Calculated properties

With r²SCAN, we obtain for CaMg2Ge (space group P4/nmm, #129) a Bader volume averaged over Ca sites of 16.0 Å^3, a Bader volume averaged over Mg sites of 17.4 Å^3 and a Bader volume averaged over Ge sites of 46.2 Å^3.
With r²SCAN, we obtain for TiO2 (space group P3121, #152) a Bader volume averaged over Ti sites of 8.7 Å^3 and a Bader volume averaged over O sites of 21.3 Å^3.
Calculations on ScAuAl2 (space group Cmcm, #63) with r²SCAN yield a Bader volume averaged over Sc sites of 12.1 Å^3, a Bader volume averaged over Au sites of 32.9 Å^3 and a Bader volume averaged over Al sites of 13.6 Å^3.
Calculations on Sr4ZnAl3 (space group Pmm2, #25) with r²SCAN yield a Bader volume averaged over Sr sites of 24.6 Å^3, a Bader volume averaged over Zn sites of 42.0 Å^3 and a Bader volume averaged over Al sites of 41.8 Å^3.
With r²SCAN, we obtain for usovite (Ba2CaMgAl2F14) a Bader volume averaged over Ba sites of 23.3 Å^3, a Bader volume averaged over Ca sites of 11.3 Å^3, a Bader volume averaged over Mg sites of 4.5 Å^3, a Bader volume averaged over Al sites of 3.0 Å^3 and a Bader volume averaged over F sites of 13.5 Å^3.
With r²SCAN, we obtain for Mg5InAl (space group P4/mmm, #123) a Bader volume averaged over Mg sites of 12.4 Å^3, a Bader volume averaged over In sites of 48.4 Å^3 and a Bader volume averaged over Al sites of 51.7 Å^3.
Calculations on Ba3CaPd2 (space group C2/m, #12) with r²SCAN+rVV10 yield a Bader volume averaged over Ba sites of 42.0 Å^3, a Bader volume averaged over Ca sites of 31.2 Å^3 and a Bader volume averaged over Pd sites of 44.7 Å^3.
With r²SCAN, we obtain for LiLa2HO3 (space group Immm, #71) a Bader volume averaged over Li sites of 2.7 Å^3, a Bader volume averaged over La sites of 17.9 Å^3, a Bader volume averaged over O sites of 13.6 Å^3 and a Bader volume averaged over H sites of 7.8 Å^3.
With r²SCAN, we obtain for Y2MnRh3Ge4 (space group P-4m2, #115) a Bader volume averaged over Y sites of 15.6 Å^3, a Bader volume averaged over Mn sites of 13.6 Å^3, a Bader volume averaged over Rh sites of 20.8 Å^3 and a Bader volume averaged over Ge sites of 17.6 Å^3.
Calculations on Pd6Au5Al (space group Immm, #71) with r²SCAN yield a Bader volume averaged over Pd sites of 16.1 Å^3, a Bader volume averaged over Au sites of 17.6 Å^3 and a Bader volume averaged over Al sites of 6.5 Å^3.
Calculations on C6H8BrN (space group Pnma, #62) with r²SCAN+rVV10 yield a Bader volume averaged over C sites of 10.2 Å^3, a Bader volume averaged over H sites of 5.8 Å^3, a Bader volume averaged over N sites of 12.9 Å^3 and a Bader volume averaged over Br sites of 43.5 Å^3.
With r²SCAN, we obtain for KCaBeF5 (space group C2/c, #15) a Bader volume averaged over K sites of 20.4 Å^3, a Bader volume averaged over Ca sites of 11.8 Å^3, a Bader volume averaged over Be sites of 1.3 Å^3 and a Bader volume averaged over F sites of 17.3 Å^3.
Calculations on LaFeC2 (space group P41, #76) with r²SCAN yield a Bader volume averaged over La sites of 19.6 Å^3, a Bader volume averaged over Fe sites of 13.2 Å^3 and a Bader volume averaged over C sites of 11.5 Å^3.
Calculations on KTlAg2Br6 (space group R3, #146) with r²SCAN+rVV10 yield a Bader volume averaged over K sites of 21.3 Å^3, a Bader volume averaged over Tl sites of 20.1 Å^3, a Bader volume averaged over Ag sites of 20.2 Å^3 and a Bader volume averaged over Br sites of 35.9 Å^3.
With r²SCAN, we obtain for MgZrCoNi (space group F-43m, #216) a Bader volume averaged over Mg sites of 5.4 Å^3, a Bader volume averaged over Zr sites of 14.5 Å^3, a Bader volume averaged over Co sites of 20.0 Å^3 and a Bader volume averaged over Ni sites of 20.5 Å^3.
With r²SCAN, we obtain for HfB2O5 (space group P21/c) a Bader volume averaged over Hf sites of 9.8 Å^3, a Bader volume averaged over B sites of 1.1 Å^3 and a Bader volume averaged over O sites of 11.2 Å^3.
Calculations on Sr2CoMoO6 (space group P21/c) with r²SCAN+U yield a Bader volume averaged over Sr sites of 15.7 Å^3, a Bader volume averaged over Co sites of 8.7 Å^3, a Bader volume averaged over Mo sites of 8.2 Å^3 and a Bader volume averaged over O sites of 12.6 Å^3.
With r²SCAN, we obtain for Li3RhNp2Se6 (space group C2/m, #12) a Bader volume averaged over Li sites of 4.0 Å^3, a Bader volume averaged over Rh sites of 16.4 Å^3, a Bader volume averaged over Np sites of 21.5 Å^3 and a Bader volume averaged over Se sites of 33.0 Å^3.
Calculations on Tl2PbIn2Br6 (space group C2/m) with r²SCAN+rVV10 yield a Bader volume averaged over Tl sites of 32.4 Å^3, a Bader volume averaged over Pb sites of 25.2 Å^3, a Bader volume averaged over In sites of 31.7 Å^3 and a Bader volume averaged over Br sites of 39.0 Å^3.
With r²SCAN, we obtain for PrNbO4 (space group C2/c) a Bader volume averaged over Pr sites of 16.3 Å^3, a Bader volume averaged over Nb sites of 10.0 Å^3 and a Bader volume averaged over O sites of 14.0 Å^3.
With r²SCAN, we obtain for PdCl3 (space group C2/c) a Bader volume averaged over Pd sites of 13.9 Å^3 and a Bader volume averaged over Cl sites of 26.2 Å^3.
Calculations on Sc5ZrIr6 (space group Immm, #71) with r²SCAN yield a Bader volume averaged over Sc sites of 9.5 Å^3, a Bader volume averaged over Zr sites of 12.0 Å^3 and a Bader volume averaged over Ir sites of 23.8 Å^3.
Calculations on CaIn(BO3)2 (space group R-3, #148) with r²SCAN yield a Bader volume averaged over Ca sites of 11.9 Å^3, a Bader volume averaged over In sites of 11.4 Å^3, a Bader volume averaged over B sites of 1.5 Å^3 and a Bader volume averaged over O sites of 14.9 Å^3.
With r²SCAN, we obtain for V12Pt3Ga (space group Pmmm, #47) a Bader volume averaged over V sites of 11.2 Å^3, a Bader volume averaged over Pt sites of 22.5 Å^3 and a Bader volume averaged over Ga sites of 17.4 Å^3.
Calculations on Ra2LaIrO6 (space group Fm-3m, #225) with r²SCAN yield a Bader volume averaged over Ra sites of 26.4 Å^3, a Bader volume averaged over La sites of 17.3 Å^3, a Bader volume averaged over Ir sites of 11.1 Å^3 and a Bader volume averaged over O sites of 13.5 Å^3.
Calculations on Nb5V2Mo4 (space group C2/m, #12) with r²SCAN yield a Bader volume averaged over Nb sites of 16.5 Å^3, a Bader volume averaged over V sites of 12.3 Å^3 and a Bader volume averaged over Mo sites of 17.8 Å^3.
Calculations on LaGaSi2 (space group P-3m1, #164) with r²SCAN yield a Bader volume averaged over La sites of 22.9 Å^3, a Bader volume averaged over Ga sites of 18.1 Å^3 and a Bader volume averaged over Si sites of 22.8 Å^3.
Calculations on Dy2Rh3Ge5 (space group Ibam) with r²SCAN yield a Bader volume averaged over Dy sites of 16.6 Å^3, a Bader volume averaged over Rh sites of 19.3 Å^3 and a Bader volume averaged over Ge sites of 17.1 Å^3.
Calculations on ZnSc6S5 (space group C2/m) with r²SCAN yield a Bader volume averaged over Zn sites of 26.4 Å^3, a Bader volume averaged over Sc sites of 11.0 Å^3 and a Bader volume averaged over S sites of 25.0 Å^3.
With r²SCAN, we obtain for LiPTeO5 (space group P-1, #2) a Bader volume averaged over Li sites of 3.3 Å^3, a Bader volume averaged over P sites of 2.8 Å^3, a Bader volume averaged over Te sites of 17.2 Å^3 and a Bader volume averaged over O sites of 15.4 Å^3.
Calculations on Ag2ZrTe3 (space group C2/m, #12) with r²SCAN+rVV10 yield a Bader volume averaged over Ag sites of 21.7 Å^3, a Bader volume averaged over Zr sites of 15.2 Å^3 and a Bader volume averaged over Te sites of 36.0 Å^3.
With r²SCAN, we obtain for La3Zn2In2 (space group C2/m) a Bader volume averaged over La sites of 27.2 Å^3, a Bader volume averaged over Zn sites of 23.4 Å^3 and a Bader volume averaged over In sites of 35.5 Å^3.